First-principles data

r2SCAN with HSE06 band edges predicts that Er on Zr's site in Zr3SiO8 (I-42m) (site 2a at 0 0 0) has a number of unpaired electrons outside 4f shells in charge state +1 of 0.00, a number of unpaired electrons outside 4f shells in charge state 0 of 1 and a number of unpaired electrons outside 4f shells in charge state -1 of 0.00.